Simulation summary

PBEsol+DMFT predicts that Mn₃P (I4̄, No. 82) (uniaxial strain ∥ [001]: +0.8%) has a largest local d moment surviving at long times in the paramagnet of 0.728 μ_B, a largest instantaneous d-electron local moment of 2.167 μ_B and a quasiparticle mass renormalization of 1.791.
r²SCAN predicts that C₆HgN₆Ni (Fm3̄m, No. 225) (remark: without LO-TO splitting) has a maximum zone-center phonon frequency (no LO-TO splitting) of 2320 1/cm.
HISS predicts that FeNiPt₂ (Pmmm, No. 47) has a magnetic moment per atom of 1.24 μB/atom.
PET-OMat-S (machine-learned potential) predicts that CuAuAgSn2 (P3m1) has an atomic volume of 21.0 A^3/atom.